Simulation summary

ordered In<sub>0.625</sub>Al<sub>0.375</sub>As (space group Pm), neutral vacant In site (site 2 of 5), 32-atom cell
functional: LDA
remark: doubtful: the moment doesn't fit the electron count, so bands are partly filled on this k-mesh
cell spin magnetic moment: 0.672 μ_B
largest on-site spin moment: 0.173 μ_B